{"formula": "UB6O12", "sg": "R-3", "xc": "r2SCAN+rVV10", "average volume per atom [Å^3/atom]": 13.5}
{"formula": "TlBi2", "sg": "P6/mmm", "case": "(21-31) surface", "xc": "r2SCAN+rVV10", "E_vac − EF [eV]": 3.88}
{"formula": "monoclinic Ba5Sr7Sc2In2Ir4O24 (110) surface", "sg": "P2, #3", "xc": "r2SCAN", "E_surf [J m-2]": 0.93}
{"formula": "rhombohedral Pb2ThO4", "sg": "R-3m, #166", "xc": "r2SCAN+U", "average volume per atom [Å^3/atom]": 19.2}
{"formula": "orthorhombic YNi4Ga (010) surface", "sg": "Cmmm, #65", "case": "slab: large", "xc": "BEEF-vdW, on RPBE's structures", "H adsorption energy (BEEF-vdW) [eV]": -0.41, "N adsorption energy (BEEF-vdW) [eV]": -0.55, "BEEF-vdW adsorption energy difference (H minus N) [eV]": 0.13}
{"formula": "triclinic NaMg3Ti7SiO16", "sg": "P1, #1", "xc": "r2SCAN+U", "mass density [g/cm^3]": 3.83, "energy above the convex hull of competing phases [meV atom⁻¹]": 39}
{"formula": "takedaite (Ca3(BO3)2)", "case": "(01-12) surface plane", "xc": "r2SCAN", "E_surf [J m-2]": 0.85}
{"formula": "GdCu18In9Ga8O36", "sg": "P-3m1", "xc": "r2SCANh", "remark": "the magnetic order is undecided", "magnetic moment [μB per atom]": 0.10}
{"formula": "LaCo2Ga5", "sg": "P4/mmm", "xc": "r2SCAN", "magnetic moment [μB per atom]": 0.00}
{"formula": "realgar (As4S4)", "xc": "r2SCAN+rVV10", "elastic shear modulus [GPa]": 9, "elastic modulus [GPa]": 22}
{"formula": "orthorhombic MnAg5In2", "sg": "Pmm2, #25", "xc": "r2SCAN", "mass density [g/cm^3]": 9.42, "energy above the convex hull of competing phases [meV atom⁻¹]": 9, "atomisation energy per atom [eV/atom]": 2.84, "DOS at EF [per eV per atom]": 0.28}
{"formula": "cubic ThSi", "sg": "Fm-3m, #225", "xc": "PBEsol", "ΔHf [eV/atom]": -0.59, "measured": "ThSi (Pnma): formation enthalpy -126 kJ/mol (298 K)"}
{"formula": "rhombohedral Cd2Cr3IrS8 (11-23) surface", "sg": "R-3m, #166", "xc": "r2SCAN", "remark": "may be polar", "E_surf [J m-2]": 0.91}
{"formula": "orthorhombic BaHfSeS2", "sg": "Pnma, #62", "xc": "HSE06", "calculated bandgap [eV]": 1.78}
{"formula": "K4CaUSi4O14", "sg": "P-4n2", "case": "(100) surface", "xc": "the study of adsorption in HSE06 (starting from r2SCAN's structures)", "adsorption energy E_ads of OH calculated with the HSE06 hybrid functional [eV]": 0.52}
{"formula": "trigonal Sc2Zr3N4", "sg": "P-3m1, #164", "xc": "r2SCAN", "mass density [g/cm^3]": 5.89, "energy above the convex hull of competing phases [meV atom⁻¹]": 36, "atomisation energy per atom [eV/atom]": 6.77, "DOS at EF [per eV per atom]": 0.22}